{"formula": "hydroxylated monoclinic HfO2(-111), with 2.3 terminal OH and 2.3 bridging OH per nm²", "case": "Al atom (in C4H10Al; bonded to 2 C, and to 2 O of the surface) of the adsorbed product of the step O-H* + AlEt3 → O-AlEt2* + C2H6, coverage 0.76 per nm²", "xc": "HSE06 ΔSCF on r2SCAN+rVV10 geometries", "remark": "not checked against measurements; the product may have lower forms", "core-level Al 2p3/2 binding-energy shift (relative to Al bonded to 3 C in gaseous AlEt3) [eV]": -1.16}
{"formula": "F-terminated amorphous Al2O3 (7.2 F nm⁻²)", "case": "surface Al atom (bonded to 4 O and F; 6.3 Å below the adsorbate-free surface's top heavy atom) beside reacted AlMe3 (split into C2H6Al (on F) and CH3 (on Al)), coverage 0.90 per nm²", "xc": "PBEsol ΔSCF on r2SCAN+rVV10 geometries", "remark": "its lab check passed, but had no case like this; one small patch, and a learned potential made the glass; the surface is metastable, as it has a lower form; other products may be lower", "core-level Al 2p3/2 binding-energy shift (relative to the substrate's own line) [eV]": -0.44}
{"formula": "AlN(0001), with NH2 on three in four of the top Al atoms and NH3 on the rest", "case": "surface Al atom (bonded to 3 N, and to F of the adsorbate; 1.9 Å below the adsorbate-free surface's top heavy atom) beside reacted XeF2 (split into Xe (with no bond to the surface), F (with no bond to the surface) and F (on Al)), coverage 1.00 per nm²", "xc": "PBEsol ΔSCF on r2SCAN+rVV10 geometries", "remark": "its lab check passed, but had no case like this; the slab has an unscreened polarization field; the slab's own field lowers the top's lines by roughly 0.55 eV against the substrate's; other products may be lower", "core-level Al 2p3/2 binding-energy shift (relative to the substrate's own line) [eV]": -0.08}
{"formula": "bare NiAl(110)", "case": "surface Al atom (bonded to 6 Ni and 2 Al, and to Ga of the adsorbate; 0.2 Å above the adsorbate-free surface's top heavy atom) beside intact adsorbed GaEt3, coverage 1.08 per nm²", "xc": "r2SCAN ΔSCF on r2SCAN+rVV10 geometries", "remark": "its lab check passed, but had no case like this; at best metastable, as a reacted form is lower", "core-level Al 2p3/2 binding-energy shift (relative to the substrate's own line) [eV]": 0.39, "initial-state part of the Al 2p3/2 shift (relative to the substrate's own line) [eV]": 0.53, "final-state (screening) part of the Al 2p3/2 shift (relative to the substrate's own line) [eV]": -0.14}
{"formula": "bare RuAl(110) surface", "case": "surface Al atom (bonded to 6 Ru and 4 Al, and to Al of the adsorbate; 0.1 Å below the adsorbate-free surface's top heavy atom) beside intact adsorbed AlEt3, coverage 1.00 per nm²", "xc": "r2SCAN ΔSCF on r2SCAN+rVV10 geometries", "remark": "its lab check passed, but had no case like this", "core-level Al 2p3/2 binding-energy shift (relative to the substrate's own line) [eV]": 0.11, "initial-state part of the Al 2p3/2 shift (relative to the substrate's own line) [eV]": 0.27, "final-state (screening) part of the Al 2p3/2 shift (relative to the substrate's own line) [eV]": -0.16}
{"formula": "α-cristobalite SiO2(101) with 4.9 single silanols per nm²", "case": "Al atom (bonded to C, and to O of the surface) of intact adsorbed AlMe, coverage 0.61 per nm²", "xc": "PBEsol ΔSCF on r2SCAN+rVV10 geometries", "remark": "not checked against measurements", "core-level Al 2p3/2 binding-energy shift (relative to Al bonded to C in gaseous AlMe) [eV]": -2.29}
{"formula": "adsorbate-free Si(100) with buckled Si-Si dimers in a p(2×2) arrangement", "case": "Al atom (bonded to 3 Cl, and to Si of the surface) of intact adsorbed AlCl3, coverage 0.85 per nm²", "xc": "r2SCAN ΔSCF on r2SCAN+rVV10 geometries", "remark": "not checked against measurements", "core-level Al 2p3/2 binding-energy shift (relative to Al bonded to 3 Cl in gaseous AlCl3) [eV]": -2.65, "initial-state part of the Al 2p3/2 shift (relative to Al bonded to 3 Cl in gaseous AlCl3) [eV]": -0.22, "final-state (screening) part of the Al 2p3/2 shift (relative to Al bonded to 3 Cl in gaseous AlCl3) [eV]": -2.43}